Formula, Symmetry, Case, Functional, Relative change in resistivity for a tenfold reduction in the assumed scattering rate [%], Electronic contribution to the thermal conductivity of the paramagnetic phase at 600 K (DMFT) [W m-1 K-1]
NiCo8, I4/mmm, "double counting: fixed, bands: r2scan, kelvin: 600", r2SCAN+DMFT at 600 K with a fixed double counting, 43, 52.1